Formula & Symmetry & Case & Functional & E$_{form}$ [eV] \\
\hline
tetragonal Ga$_{3}$InSb$_{4}$ & P$\bar{4}$m2, No. 115 & neutral antimony-on-gallium antisite defect (Sb$_{Ga}$) (site 1 of 2), 32-atom supercell, referenced to the pure elements & DFT (r2SCAN) & 1.93 \\